Simulation summary

Q: What does CCSD(T)//ωB97X-D3(BJ) give for the gas-phase dissociation Si(NH2)(NMe2)2 → Si(NMe2)2 + NH2 (remark: not checked against measurements)?
A: The bond dissociation energy at 0 K is 2.45 eV.

Task: estimate the B2GP-PLYP-D3(BJ)//ωB97X-D3(BJ) result for the gas-phase dissociation Fe(C2Me2)(CO)4 → Fe(C2Me2)(CO)3 + CO (C2Me2: 2-butyne) (remark: not checked against measurements).
Answer: bond dissociation energy at 0 K 1.20 eV

Task: estimate the PBE0-D3(BJ)//ωB97X-D3(BJ) result for the gas-phase dissociation Hf(SiCl3)(NMe2)3 → Hf(SiCl3)(NMe2)2 + NMe2 (remark: not checked against measurements).
Answer: bond dissociation energy at 0 K 4.34 eV

Q: What does CCSD(T)//ωB97X-D3(BJ) give for the gas-phase dissociation InPhCl2 → InCl2 + Ph (remark: not checked against measurements)?
A: The bond dissociation energy at 0 K is 3.19 eV.

Q: What does PBE0-D3(BJ)//ωB97X-D3(BJ) give for the gas-phase dissociation AsMe2(NHtBu) → AsMe(NHtBu) + CH3 (remark: not checked against measurements)?
A: The bond dissociation energy at 0 K is 2.53 eV.

Task: estimate the CCSD(T)//ωB97X-D3(BJ) result for the reaction NbCl5(AsH3)(g) → NbCl5(g) + AsH3(g) (remark: not checked against measurements).
Answer: bond dissociation energy at 0 K 0.43 eV

Q: What does ωB97M-V//ωB97X-D3(BJ) give for the gas-phase dissociation AsH(OiPr)2 → As(OiPr)2 + H (remark: not checked against measurements)?
A: The bond dissociation energy at 0 K is 2.88 eV.

Task: estimate the B2GP-PLYP-D3(BJ)//ωB97X-D3(BJ) result for the gas-phase dissociation Cu(hfac)2 → Cu(hfac) + hfac (hfac: hexafluoroacetylacetonato) (remark: not checked against measurements).
Answer: bond dissociation energy at 0 K 2.84 eV

Q: What does r2SCAN-D4//ωB97X-D3(BJ) give for the gas-phase dissociation Te(NH2)(NHtBu) → Te(NH2) + NHtBu (remark: not checked against measurements)?
A: The bond dissociation energy at 0 K is 1.93 eV.

Q: What does r2SCAN-D4//ωB97X-D3(BJ) give for dissociation of bis(trimethylsilyl)amide from HfCl3(hmds) in the gas phase (hmds: bis(trimethylsilyl)amido) (remark: not checked against measurements)?
A: The bond dissociation energy at 0 K is 4.79 eV.

Q: What does r2SCAN-D4//ωB97X-D3(BJ) give for the gas-phase dissociation Hf(NMe2)3(O2CH) → Hf(NMe2)3 + O2CH (remark: not checked against measurements)?
A: The bond dissociation energy at 0 K is 5.60 eV.

Q: What does CCSD(T)//ωB97X-D3(BJ) give for the gas-phase dissociation SnF4(AsH3) → SnF3(AsH3) + F (remark: not checked against measurements)?
A: The bond dissociation energy at 0 K is 4.77 eV.

Task: estimate the ωB97M-V//ωB97X-D3(BJ) result for the gas-phase dissociation BPhCl2 → BPhCl + Cl (remark: not checked against measurements).
Answer: bond dissociation energy at 0 K 5.33 eV

Q: What does CCSD(T)//ωB97X-D3(BJ) give for the gas-phase dissociation ZnCpMe → ZnMe + Cp (remark: not checked against measurements)?
A: The bond dissociation energy at 0 K is 3.39 eV.

Task: estimate the B2GP-PLYP-D3(BJ)//ωB97X-D3(BJ) result for the gas-phase dissociation B(iPr)3 → B(iPr)2 + iPr (remark: not checked against measurements).
Answer: bond dissociation energy at 0 K 4.01 eV

Q: What does r2SCAN-D4//ωB97X-D3(BJ) give for the gas-phase dissociation Nb(O)H(OiPr)2 → NbO(OiPr)2 + H (remark: not checked against measurements)?
A: The bond dissociation energy at 0 K is 3.11 eV.